Computed values

MgSc2Sn (P4/mmm) by r2SCAN → lowest optical phonon at the zone centre (negative if imaginary) 140.5 cm⁻¹, resistivity from phonons at 300 K (in the basal plane) 24.97 μΩ cm, resistivity from phonons at 300 K (along c) 30.04 μΩ cm, electron-phonon coupling constant λ 0.224, electrons' mean free path at 300 K 5.937 nm
NaICl<sub>2</sub> (C2/c, No. 15), -1% (001) biaxial strain by MACE-MPA-0 (machine-learned potential) → lowest optical phonon at the zone centre (negative if imaginary) 34.13 cm⁻¹
SrPbCu<sub>2</sub>P<sub>2</sub> (P-3m1, No. 164) by PBEsol → lowest optical phonon at the zone centre (negative if imaginary) 57.64 cm⁻¹
Ti<sub>3</sub>Sn (Pm-3m, No. 221), (001) plane strained biaxially by +1.6%, remaining dimensions unchanged by PET-OMat-S (machine-learned potential) → lowest optical phonon at the zone centre (negative if imaginary) 139.3 cm⁻¹
Cd2Zn2SeTe3 (P-4m2) by Stillinger-Weber (force field) → lowest optical phonon at the zone centre (negative if imaginary) 56.00 cm⁻¹
Ni<sub>2</sub>AuSn (Fm-3m, No. 225) by LDA → lowest optical phonon at the zone centre (negative if imaginary) 140.4 cm⁻¹
SrSc2O4 (P21/m) by SevenNet-0 (machine-learned potential) → lowest optical phonon at the zone centre (negative if imaginary) 77.81 cm⁻¹
TeS2 (C2) by r2SCAN+D3(BJ) (remark: doubtful: it relaxed to a cell whose proportions differ from the given one's by over 8%) → lowest optical phonon at the zone centre (negative if imaginary) 127.9 cm⁻¹
Li<sub>5</sub>CuO<sub>4</sub> (C2/m, No. 12), (100) plane strained biaxially by -1.5%, remaining dimensions unchanged by MACE-MPA-0 (machine-learned potential) → lowest optical phonon at the zone centre (negative if imaginary) 243.0 cm⁻¹
TiPt<sub>6</sub>Pd (P4/mmm, No. 123), (001) plane strained biaxially by +2%, remaining dimensions unchanged by r2SCAN → lowest optical phonon at the zone centre (negative if imaginary) 81.45 cm⁻¹
tin(IV) nitride (R-3m, No. 166) by WC → lowest optical phonon at the zone centre (negative if imaginary) -83.17 cm⁻¹
Cu<sub>2</sub>Ni<sub>3</sub>Sn<sub>2</sub> (R-3m, No. 166) by PBEsol → lowest optical phonon at the zone centre (negative if imaginary) 47.54 cm⁻¹